DFT results

Crystal; Space group; Functional; Density of states within about 0.2 eV of the Fermi level [states/eV per atom]; Mean Fermi velocity [10⁵ m/s]
CuBiO2; P4mm; PBE+D3(BJ); 0.193; 5.200
ZnSiN2; P-6m2; PBE+D3+SOC; 0.275; 5.014